Simulation summary

C₄H₉NOS₂ (P-1) | r2SCAN+rVV10 shifted to the HSE06 gap | direct optical absorption onset E_onset at 1 μm⁻¹ 5.74 eV | calculated absorption edge offset above E_g 0.07 eV | direct optical absorption onset E_onset at 10 μm⁻¹ 6.16 eV | optical absorption coefficient for vertical transitions at a wavelength of 589 nm 0.00 per μm | ideal PCE at 0.5 μm absorber thickness (direct transitions only) 0.0 %
Ga₅Ba₃ (P6₃/mmc) | r2SCAN | Ba 5d partial density of states at the Fermi level per eV per Ba atom 0.39 | Ga 4s partial density of states at the Fermi level per eV per Ga atom 0.022 | Ga 4p partial density of states at the Fermi level per eV per Ga atom 0.30
Ti₆CN₂ (P4₂/mnm) | r2SCAN | K_0 209 GPa
PdNiY₂O₆ (C2/m) | r2SCAN+U | splitting between the top valence band and the next same-spin band 0.22 eV